In3Se2S [P3m1] was studied in HSE06+D3, where its atomic volume equals 29.0 Å^3/atom. Within PET-OMat-S (machine-learned potential), ScNbZr6 [P-6m2] is found to have an elastic modulus C44 of 28.68 GPa, a VRH Poisson's ratio of 0.335, a longitudinal wave velocity of the polycrystalline aggregate of 4.686 km s⁻¹, an aggregate shear-wave velocity V_S of 2.335 km s⁻¹ and a θ_D^el of 275.6 K. Within DFT-PBEsol, V3PdCu [I4mm] (+3% biaxial strain in the (001) plane) is found to have a calculated VBM–CBM gap of 0.00 eV. CaMg5Se6 [C2/m] was studied in DFT-HSE06, where its atomic volume equals 21.3 Å^3/atom. Within DFT-HSE06, HgSnSeTe [Amm2] (remark: doubtful) is found to have a ⟨v_F⟩ of 11.90 10⁵ m/s. Within DFT-HSE06, WRu4 [I4/m] (remark: without LO-TO splitting) is found to have a highest Γ-point phonon frequency of 243 cm^-1. Within DFT-r2SCAN, Ti2W3 [R-3m] is found to have an atomic volume of 16.0 Å^3/atom. Within DFT-r2SCAN, InBP2 [P3m1, trigonal] (-0.75% (0001) biaxial strain) is found to have a N(E) within ~0.2 eV of E_F of 0.112 states/eV per atom, a strain-induced change in total energy of 1.308 meV atom⁻¹ and a half-trace of the in-plane stress tensor (compression negative) of -1.325 GPa. BiInHg2Sr [C2/m, monoclinic] (-1% (010) biaxial strain) was studied in BEEF-vdW, where its atomic volume equals 31.9 Å^3/atom. Within HSE06+D3(BJ), C6H14P4O4Te2 [P-1] (-1.2% biaxial strain in the (001) plane) is found to have a calculated lowest direct band-gap energy E_dir of 1.216 eV and a directional harmonic mean hole mass ⟨1/m_h*⟩⁻¹ of 1.572 m₀. Nb2AlGa [P2/c] was studied in DFT-r2SCAN, where its formation energy from the elements equals -0.35 eV per atom. PdFePt2 [Imm2, orthorhombic] (keeping the Pt2FeCo lattice) was studied in DFT-PBEsol, where its N(E) within ~0.2 eV of E_F equals 1.080 states/eV per atom, its ⟨v_F⟩ equals 3.253 10⁵ m/s, its spin polarization around the Fermi energy equals -13.43 % and its maximum atom-resolved spin moment equals 2.950 Bohr magnetons. KCN (potassium cyanide) [R3m, rhombohedral] (at 5 GPa) was studied in TM, where its conduction-band effective mass equals 0.77 m₀. Within revTPSS, ordered Zr0.5Ti0.5O2 [I4_1md, tetragonal] (at 6 GPa) is found to have a directional harmonic mean hole mass ⟨1/m_h*⟩⁻¹ of 1.933 m₀. Within DFT-r2SCAN, InGa6P4Sb3 [Cm] (+1.5% uniaxial strain along [010], other dimensions held) is found to have a calculated lowest direct band-gap energy E_dir of 0.374 eV. Within DFT-r2SCAN, HgCu5 [P-62m] is found to have a cell parameter a of 4.605 Å, a lattice constant c of 4.254 Å, a crystal density of 11.02 g/cc, an avg. NN distance r_NN of 2.575 Å and a shortest interatomic distance involving Hg of 2.659 Å.